DFT results

formula  space group  case  method  remark  surface formation energy [J/m^2]
Ba2Si3O8(100) surface  P21/c  12.4 Å film  DFT (r2SCAN)  -  0.69
ScTi3In3  P63/m  (0001) surface, 11.7 Å film  hybrid DFT (HSE06)  doubtful: it includes the strain energy of another functional's geometry  1.25